Compound, Symmetry, Case, measured, Functional, Remark, Result
rhombohedral IrBaF₆, No. 166, "(112̄0) in-plane biaxial strain of +1.5%, no out-of-plane cell relaxation", -, SevenNet-l3i5 (machine-learned potential), -, E_strain 2.353 meV atom⁻¹; mean in-plane stress σ∥ (positive = tensile) 1.512 GPa
orthorhombic Co₂N, No. 58, "+5.4% shear, axes [001] and [100]", -, PBEsol, without LO-TO splitting, highest optical phonon frequency at Γ 644 1/cm
tetragonal B₄P₂AsSb, No. 115, -, -, GFN1-xTB (tight binding), without LO-TO splitting, highest optical phonon frequency at Γ 750 1/cm
Ti2ZnN, R-3m, -, -, optB88-vdW, -, electronic density of states near the Fermi level (within about 0.2 eV) 0.718 states/eV per atom; ⟨vF⟩ 2.661 10⁵ m/s
Rh2PtInB, P4/mmm, on the lattice of Rh2NiInB, -, OFR2, "doubtful: the average over energy may be far from the value at the Fermi level itself, and can even change the other way", electronic density of states near the Fermi level (within about 0.2 eV) 0.202 states/eV per atom
stannite SnCdCu₂S₄, No. 121, under 6 GPa pressure, "SnCdCu2S4 (stannite, I-42m) at ambient pressure: band gap 1.29 eV (direct)", AM05, -, calculated direct band gap 0.171 eV
orthorhombic Mg₃SSeTe, No. 44, -, -, PET-OMat-S (machine-learned potential), -, Voigt–Reuss–Hill shear modulus 15.55 GPa; Young's modulus (Voigt–Reuss–Hill average) 41.73 GPa; Poisson's ratio νH in the Hill approximation 0.341; polycrystalline longitudinal sound velocity 4.568 km s⁻¹; transverse sound velocity vt of the polycrystalline aggregate 2.242 km s⁻¹; Debye temperature (elastic) 247.2 K
monoclinic In₂AgAu, No. 6, -, -, SevenNet-0 (machine-learned potential), -, E_f -0.12 eV per atom
cubic ordered Hf₀.₅Zr₀.₅Ta₂, No. 216, -, -, BEEF-vdW, -, electronic density of states near the Fermi level (within about 0.2 eV) 2.288 states/eV per atom
tetragonal Sn₈AuAgIr₂, No. 139, "+2.25% shear, axes [001] and [100]", -, MACE-MPA-0 (machine-learned potential), without LO-TO splitting, highest optical phonon frequency at Γ 145 1/cm
tetragonal InLi₂BS₄, No. 82, -, -, HSE12s+SOC, -, calculated bandgap 4.15 eV
orthorhombic Mg₂SrSi₂O₇, No. 44, -, -, PBEsol, -, calculated bandgap 3.68 eV